DFT results

We ran r2SCAN with a full core hole on an O atom (of a hydroxyl; neighbours In at 2.17 Å (which has 5 O), In at 2.34 Å (6 O), In at 2.59 Å (7 O); H at 0.980 Å; 0.98 Å from the defect) at interstitial H (charge +1; as a hydroxyl; nearest metals In at 2.7 Å, In at 2.7 Å, In at 2.9 Å, Ga at 2.9 Å and In at 3.0 Å) in amorphous In-Ga oxide (In:Ga = 1:1) (1 eV broadening, energy scale calibrated to ZnO's measured peak) (remark: such values missed their lab check; a learned potential made the glass) and found that its X-ray absorption onset E_onset at the O K edge (0.25 Mb criterion) is 533.11 eV, its absorption-weighted mean photon energy ⟨E⟩ at the O K edge from 528 to 548 eV is 539.14 eV, its oxygen K-edge absorption peak energy (1st of 3 peaks) is 534.5 eV, its O K-edge absorption peak energy (2nd of 3 peaks) is 537.2 eV and its O K-edge photoabsorption peak location (no. 3 of 3) is 539.3 eV.
We ran r2SCAN+rVV10 on antipolar o-ZrO2 (Pbca) containing 6.25 cation% Si in successively filled adjacent cation layers perpendicular to [010] of the polar phase (σ = 0, Zr30Si2O64 supercell) and found that its effective coordination number of Si is 4.8, its average bond length l_av of Si is 1.763 Å, its effective coordination number of Zr is 6.7, its average bond length l_av of Zr is 2.144 Å, its effective coordination number of O is 3.1 and its average bond length l_av of O is 2.097 Å.